First-principles data

tetragonal B2 Cu1 Os5 Ta2 [P4/mbm, tetragonal] | DFT (PBE) | G 112 GPa | elastic modulus 298 GPa
shandite-type Pd3Pb2Se2 | r2SCAN meta-GGA | G 19 GPa | elastic modulus 53 GPa
GdTh2B6C3 [P6/mmm] | r2SCAN meta-GGA | G 132 GPa | elastic modulus 318 GPa
tetragonal Ca1 Ge4 Rh4 Sr1 [P4/mmm, tetragonal], no spin | r2SCAN meta-GGA | G 61 GPa | elastic modulus 152 GPa
monoclinic Al1 Mg1 N3 Si1 [Cc, monoclinic] | DFT (PBE) | G 110 GPa | elastic modulus 274 GPa
wolframite-type scandium orthoniobate [P2/c, monoclinic] | r2SCAN meta-GGA | G 69 GPa | elastic modulus 184 GPa
Mn11SiO24 [Cmmm] | r²SCAN+U | G 127.7 GPa | elastic modulus 328 GPa
trigonal silver bismuth diselenide (AgBiSe2) [P3m1, trigonal] | r²SCAN+rVV10 | G 10 GPa | elastic modulus 28 GPa
tetragonal Cr3 Ge1 N1 [P4/mbm, tetragonal], no spin | r2SCAN meta-GGA | G 79 GPa | elastic modulus 214 GPa
Cs3HgCd2P3 [Pmmn] | r²SCAN+rVV10 | G 17 GPa | elastic modulus 42 GPa
orthorhombic C2 V2 Zr1 [P21212, orthorhombic] | DFT (PBE) | G 110 GPa | elastic modulus 283 GPa
AuGa2Te4 [I4/m] | r2SCAN meta-GGA | G 15 GPa | elastic modulus 38 GPa